DFT results

Crystal; System; Method; Remark; net Ru deposition per ALD cycle at 100 °C [atoms/nm²]
plasma-free ALD of Ru on Ru(0001) with Ru(CH2=CHCH=CH2)(C6H5C2H5) pulsed first, O2 second and CH3OH third; doses: 10 Pa for 2 s then 100 Pa for 10 s then 100 Pa for 10 s, with 5 s purges, PhEt: ethylbenzene; a mean-field microkinetic model on RPBE//rev-vdW-DF2 (worse than guessing on published processes); "this model missed its lab check; the precursor already loosens a ligand as it lands; the model has no sink for the precursor's carbon, so any that stays limits growth; no growth of Ru, with solid RuO2 favoured; that may be false, as this functional puts deposition too far uphill"; 0.00